Computed values

When F on O's site in Sr3W2O9 in C2/c (site 8f at 0.12 0.48 0.91, in the growth that favours it most) is calculated with r2SCAN with HSE06 band edges (remark: further charges may be stable), the ΔHf (EF = E_VBM + Eg/2) is -0.57 eV.
We ran r2SCAN with HSE06 band edges on a H_i center in SrY2O4 in Fd-3m, #227 (under the most favorable growth conditions for the defect) and found that its ΔHf (EF = E_VBM + Eg/2) is 1.08 eV.
When a V_Ag center in Ag2AlBSe4 in I-4, #82 (2c position, (x, y, z) = (0, 0.5, 0.25), growth chemical potentials minimizing the defect's E_form) is calculated with r2SCAN with HSE06 band edges, the ΔHf (EF = E_VBM + Eg/2) is -0.19 eV.
When a F_Te center in Ba4In2Te2Se5 in P4/mbm, #127 (under the most favorable growth conditions for the defect) is calculated with r2SCAN+rVV10 with HSE06 band edges, the ΔHf (EF = E_VBM + Eg/2) is 1.81 eV.
We ran r2SCAN with HSE06 band edges on a Zr_Sc center in ScInO3 in R-3, #148 (under the most favorable growth conditions for the defect) (remark: further charges may be stable) and found that its ΔHf (EF = E_VBM + Eg/2) is -0.75 eV.
When a Zr_Sc center in ScSbSe3 in P21/m, #11 (under the most favorable growth conditions for the defect) is calculated with r2SCAN+rVV10 with HSE06 band edges, the ΔHf (EF = E_VBM + Eg/2) is 0.68 eV.
We ran r2SCAN+rVV10 with HSE06 band edges on Er on Pd's site in PdSe2O5 in C2/c (in equilibrium with the phases into which the crystal would decompose) (remark: further charges may be stable) and found that its ΔHf (EF = E_VBM + Eg/2) is 1.80 eV.
When an As_i center in MgCuAs in P4/nmm, #129 (under the most favorable growth conditions for the defect) is calculated with r2SCAN with HSE06 band edges (remark: further charges may be stable), the ΔHf (EF = E_VBM + Eg/2) is 3.12 eV.
When Cl on O's site in Cs2I4O11 in P21/c (site 4e at 0.4 0.03 0.61, in equilibrium with the phases into which the crystal would decompose) is calculated with r2SCAN with HSE06 band edges (remark: further charges may be stable), the ΔHf (EF = E_VBM + Eg/2) is 1.76 eV.
When a Sb_Se center in AlSiSe3 in P-31m, #162 (under the most favorable growth conditions for the defect) is calculated with r2SCAN+rVV10 with HSE06 band edges, the ΔHf (EF = E_VBM + Eg/2) is 1.65 eV.
When S on P's site in CdInPS in R3m (in the growth that favours it most) is calculated with r2SCAN+rVV10 with HSE06 band edges, the ΔHf (EF = E_VBM + Eg/2) is -0.17 eV.
When a vanadium-on-Zr substitution in Cu2ZrTe3 in C2/m, #12 (under the most favorable growth conditions for the defect) is calculated with r2SCAN+rVV10 with HSE06 band edges (remark: further charges may be stable), the ΔHf (EF = E_VBM + Eg/2) is 0.42 eV.
We ran r2SCAN with HSE06 band edges on a Li_Hg center in Cu2HgSiTeS3 in Cm, #8 (under the most favorable growth conditions for the defect) (remark: further charges may be stable) and found that its ΔHf (EF = E_VBM + Eg/2) is -0.32 eV.
When N on Se's site in HfSe3 in P21/m (site 2e at 0.61 0.25 0.83, in the growth that favours it most) is calculated with r2SCAN+rVV10 with HSE06 band edges, the ΔHf (EF = E_VBM + Eg/2) is 2.73 eV.
When Al on Ge's site in α-GeSe in Pnma (in the growth that favours it most) is calculated with r2SCAN+rVV10 with HSE06 band edges, the ΔHf (EF = E_VBM + Eg/2) is 1.56 eV.
We ran r2SCAN with HSE06 band edges on a La_Sr center in SrZnAsF in P4/nmm, #129 (under the most favorable growth conditions for the defect) (remark: further charges may be stable) and found that its ΔHf (EF = E_VBM + Eg/2) is 0.06 eV.
When Si vacancy in Ca3SiO in Pnma (in the growth that favours it most) is calculated with r2SCAN with HSE06 band edges (remark: further charges may be stable), the ΔHf (EF = E_VBM + Eg/2) is 1.14 eV.
When a N_Se center in YCuOSe in P4/nmm, #129 (under the most favorable growth conditions for the defect) is calculated with r2SCAN with HSE06 band edges, the ΔHf (EF = E_VBM + Eg/2) is 3.18 eV.
We ran r2SCAN with HSE06 band edges on an Al_Ga center in Ga2AlN3 in Imm2, #44 (under the most favorable growth conditions for the defect) and found that its ΔHf (EF = E_VBM + Eg/2) is -0.04 eV.
When a F_O center in MoO3 in Pna21, #33 (Wyckoff position 4a at (0.2, 0.29, 0.46), chemical potentials most favourable to the defect) is calculated with r2SCAN with HSE06 band edges (remark: further charges may be stable), the ΔHf (EF = E_VBM + Eg/2) is -0.90 eV.
When an Al_B center in cristobalite-type BPO4 in I-4, #82 (under the most favorable growth conditions for the defect) is calculated with r2SCAN with HSE06 band edges, the ΔHf (EF = E_VBM + Eg/2) is 0.59 eV.
We ran r2SCAN with HSE06 band edges on a V_Ga center in wolframite-type GaTaO4 in P2/c, #13 (under the most favorable growth conditions for the defect) and found that its ΔHf (EF = E_VBM + Eg/2) is 2.84 eV.
We ran r2SCAN+rVV10 with HSE06 band edges on a Sn_i center in Ag2SnSe3 in Imm2, #44 (under the most favorable growth conditions for the defect) (remark: further charges may be stable) and found that its ΔHf (EF = E_VBM + Eg/2) is 1.28 eV.
When a Sr_Mg center in SrMg2S3 in P-3m1, #164 (under the most favorable growth conditions for the defect) is calculated with r2SCAN with HSE06 band edges, the ΔHf (EF = E_VBM + Eg/2) is 0.45 eV.